* zinc-blende GaAs (F-43m), Mn on Ga's site, net spin 4 μB at charge 0 and 5 μB at charge -1: HISS (remark: depends on the cell's size; such barriers missed their lab check, and real ones can be far lower) hole capture barrier from Marcus theory (initial charge state -1) 0.02 eV
* β-Si3N4, nitrogen vacancy, N site surrounded by 3 Si atoms averaging 1.73 Å away, m_tot(q = +1) = 0 μB, m_tot(q = 0) = 1 μB: DD-r2SCAN (remark: the carrier changes its orbital on the way; such barriers missed their lab check, and real ones can be far lower) Marcus electron-capture barrier, q = +1 1.36 eV, height of the crossing point above the initial-state minimum in the configuration coordinate diagram, hole capture at q = 0 2.29 eV, hole capture barrier from Marcus theory (initial charge state 0) 1.13 eV
* rutile (TiO2), substitutional silver impurity at the titanium site, total magnetization (μB): 0 for q = +1, 1 for q = 0: HISS (remark: the same atoms are lower as another defect; depends on the cell's size; such barriers missed their lab check, and real ones can be far lower) Marcus electron-capture barrier, q = +1 1.26 eV
* monoclinic ZrO2 (P2_1/c, monoclinic), substitutional osmium impurity at the zirconium site, total magnetization (μB): 3 for q = +1, 2 for q = 0: hybrid DFT (HSE06) (remark: such barriers missed their lab check, and real ones can be far lower) Marcus electron-capture barrier, q = +1 0.83 eV